Computed values

pristine tungsten (110) substrate, surface W atom (bonded to 10 W, and to Hf of the adsorbate; 0.2 Å below the adsorbate-free surface's top heavy atom) beside intact adsorbed HfBr4, coverage 0.88 per nm²; r2SCAN+rVV10 (remark: at best metastable, as a reacted form is lower); length of the shortest tungsten–tungsten bond: 2.59 angstrom; maximum bond distance r_max(W–W): 3.17 angstrom; W(surface)-Hf(adsorbate) bond distance: 2.53 angstrom